Calculated properties

* two-dimensional CuInP$_2$S$_6$ monolayer of the CuInP$_2$S$_6$ type, uniform polarization reversal at fixed lattice: r2SCAN+rVV10 (remark: not checked against measurements) switching barrier 245.99 meV per 10-atom cell